Computed values

r2SCAN meta-GGA run on Cu3Sc3SiGe2 (P31m), Zn replacing Cu, 1 out of 9 finished: density of states within about 0.4 eV of the Fermi level = 0.241 states/eV per atom
DFT (PBEsol) run on TiGeO4 (I41/a) finished: elastic constant C44 = 28.74 GPa, Poisson's ratio (Hill average) = 0.374
DFT (PBEsol) run on In6Mg5Sr (Cmmm), (010) surface, film thickness 21.2 Å (remark: doubtful) finished: density of states within about 0.2 eV of the Fermi level = 0.521 states/eV per atom
DFT-LDA run on Al6Cu3Mn (P3m1), Hg replacing Al (site 3 of 6), 1 out of 24 (remark: doubtful) finished: net spin moment of the cell = 4.798 μB
DFT (PBEsol) run on Ga2Fe3 (R-3m), (10-11) surface, film thickness 8.3 Å finished: surface energy = 1.93 J/m²
HSE06 hybrid DFT run on Mo4W2Ta2Ti (C2/m), (100) surface, film thickness 6.4 Å finished: work function = 4.32 eV
r2SCAN+rVV10 run on Ni2ZrSi2 (I4/mmm), (100) surface, film thickness 5.6 Å finished: density of states within about 0.2 eV of the Fermi level = 0.729 states/eV per atom
r2SCAN+SOC run on Nb5C2 (C2/c), (001) surface, film thickness 13.6 Å finished: density of states within about 0.2 eV of the Fermi level = 0.536 states/eV per atom